{"formula": "Mg6Y2S9", "sg": "No. 162", "xc": "DFT (PBE)", "crystal density [g cm⁻³]": 2.97, "ΔE vs. competing phases [meV/atom]": 21, "atomisation energy per atom [eV atom⁻¹]": 4.26}
{"formula": "FeCoKO4", "sg": "No. 82", "xc": "r2SCAN meta-GGA", "crystal density [g cm⁻³]": 3.00, "ΔE vs. competing phases [meV/atom]": 54, "atomisation energy per atom [eV atom⁻¹]": 4.59}
{"formula": "potassium tetrafluoropalladate(II) (K2PdF4)", "sg": "No. 12", "xc": "r2SCAN+rVV10", "crystal density [g cm⁻³]": 3.72, "ΔE vs. competing phases [meV/atom]": -27, "atomisation energy per atom [eV atom⁻¹]": 3.81}
{"formula": "Cs2PtSn", "sg": "Cmcm", "xc": "r2SCAN meta-GGA", "crystal density [g cm⁻³]": 5.41, "ΔE vs. competing phases [meV/atom]": 123, "atomisation energy per atom [eV atom⁻¹]": 2.82, "DOS at the Fermi level [per eV per atom]": 0.69}
{"formula": "PtPoO4", "sg": "Pbcn", "xc": "r2SCAN+rVV10", "crystal density [g cm⁻³]": 10.52, "ΔE vs. competing phases [meV/atom]": 42, "atomisation energy per atom [eV atom⁻¹]": 4.20}
{"formula": "Bi2InLiCs2", "sg": "No. 72", "xc": "DFT (PBE)", "crystal density [g cm⁻³]": 5.49, "atomisation energy per atom [eV atom⁻¹]": 2.17}
{"formula": "B2 RuZr", "sg": "No. 221", "xc": "r2SCAN meta-GGA", "crystal density [g cm⁻³]": 9.22, "ΔE vs. competing phases [meV/atom]": -218, "atomisation energy per atom [eV atom⁻¹]": 6.71, "DOS at the Fermi level [per eV per atom]": 0.23}
{"formula": "Zn3RuY2", "sg": "No. 63", "xc": "r2SCAN meta-GGA", "crystal density [g cm⁻³]": 7.25, "atomisation energy per atom [eV atom⁻¹]": 3.57, "DOS at the Fermi level [per eV per atom]": 0.618}
{"formula": "NiMg3O4", "sg": "No. 139", "xc": "r2SCAN+U", "crystal density [g cm⁻³]": 4.39, "ΔE vs. competing phases [meV/atom]": -4}
{"formula": "CoTi3B2", "sg": "No. 156", "xc": "r2SCAN meta-GGA", "crystal density [g cm⁻³]": 5.13, "atomisation energy per atom [eV atom⁻¹]": 5.69, "DOS at the Fermi level [per eV per atom]": 0.604}
{"formula": "MnPSe4", "sg": "No. 82", "xc": "r2SCAN meta-GGA", "crystal density [g cm⁻³]": 4.19, "atomisation energy per atom [eV atom⁻¹]": 3.09, "DOS at the Fermi level [per eV per atom]": 0.064}
{"formula": "VOsMn2O6", "sg": "No. 1", "xc": "r2SCAN+U", "crystal density [g cm⁻³]": 6.75}
{"formula": "GaScF6", "sg": "No. 148", "xc": "r2SCAN meta-GGA", "crystal density [g cm⁻³]": 3.54, "ΔE vs. competing phases [meV/atom]": -6, "atomisation energy per atom [eV atom⁻¹]": 5.10}
{"formula": "RhEuB", "sg": "No. 139", "xc": "DFT (PBE)", "crystal density [g cm⁻³]": 7.27, "ΔE vs. competing phases [meV/atom]": 176, "atomisation energy per atom [eV atom⁻¹]": 5.01, "DOS at the Fermi level [per eV per atom]": 0.88}
{"formula": "Al3KCs2F12", "sg": "No. 166", "xc": "r2SCAN meta-GGA", "crystal density [g cm⁻³]": 3.77, "ΔE vs. competing phases [meV/atom]": -13, "atomisation energy per atom [eV atom⁻¹]": 4.97}
{"formula": "CuTiGe", "sg": "No. 62", "xc": "r2SCAN+rVV10", "crystal density [g cm⁻³]": 7.16, "ΔE vs. competing phases [meV/atom]": 22, "atomisation energy per atom [eV atom⁻¹]": 4.85, "DOS at the Fermi level [per eV per atom]": 0.59}
{"formula": "titanium oxybromide (TiOBr)", "sg": "No. 59", "xc": "r2SCAN+rVV10", "crystal density [g cm⁻³]": 4.28, "ΔE vs. competing phases [meV/atom]": 22, "atomisation energy per atom [eV atom⁻¹]": 5.50, "experiment": "density = 4.22 g/cm³ (293 K, pycnometry)"}
{"formula": "lithium manganese(III) oxide (LiMnO2)", "sg": "No. 88", "xc": "r2SCAN+U", "crystal density [g cm⁻³]": 4.24, "ΔE vs. competing phases [meV/atom]": 37, "experiment": "LiMnO2 (orthorhombic, Pmmn): density = 4.2 g/cm³"}
{"formula": "AgAuI2", "sg": "I-42d", "xc": "r2SCAN+rVV10", "crystal density [g cm⁻³]": 6.87, "ΔE vs. competing phases [meV/atom]": 123, "atomisation energy per atom [eV atom⁻¹]": 2.51}
{"formula": "Ir7Gd4Si6", "sg": "No. 229", "xc": "DFT (PBE)", "crystal density [g cm⁻³]": 12.31, "ΔE vs. competing phases [meV/atom]": 72, "atomisation energy per atom [eV atom⁻¹]": 6.47, "DOS at the Fermi level [per eV per atom]": 0.48}
{"formula": "dicopper tin trisulfide (Cu2SnS3)", "sg": "No. 9", "xc": "r2SCAN meta-GGA", "crystal density [g cm⁻³]": 4.73, "ΔE vs. competing phases [meV/atom]": 20, "atomisation energy per atom [eV atom⁻¹]": 3.72, "experiment": "density = 4.708 g/cm³ (monoclinic, X-ray density)"}
{"formula": "Rb2NiP2", "sg": "Pnma", "xc": "r2SCAN meta-GGA", "crystal density [g cm⁻³]": 3.50, "ΔE vs. competing phases [meV/atom]": 13, "atomisation energy per atom [eV atom⁻¹]": 3.14}
{"formula": "La3NbSb5", "sg": "P-62m", "case": "no spin", "xc": "r2SCAN meta-GGA", "crystal density [g cm⁻³]": 7.34, "atomisation energy per atom [eV atom⁻¹]": 4.51, "DOS at the Fermi level [per eV per atom]": 0.36}
{"formula": "PdAsS", "sg": "P213", "xc": "r2SCAN meta-GGA", "crystal density [g cm⁻³]": 6.59, "ΔE vs. competing phases [meV/atom]": -50, "atomisation energy per atom [eV atom⁻¹]": 3.72, "DOS at the Fermi level [per eV per atom]": 0.48}